{"formula": "Si", "sg": "Fd-3m", "case": "Te on Si's site at the 30° Shockley partial, Burgers vector 1/6⟨112⟩, line along ⟨110⟩, glide plane (111), core structure: glide set, with its core atoms paired along the line, one defect per 15.4 Å of line", "xc": "HSE06 on r²SCAN geometries", "remark": "the same calculation in r2SCAN missed its lab check", "binding energy to the dislocation (positive if they attract, Fermi level at mid-gap, charge +1 at the core and +2 in the bulk) [eV]": 0.41, "binding energy to the dislocation (positive if they attract, charge +2) [eV]": 0.27, "binding energy to the dislocation (positive if they attract, charge +1) [eV]": 0.60, "binding energy to the dislocation (positive if they attract, charge 0) [eV]": 1.01}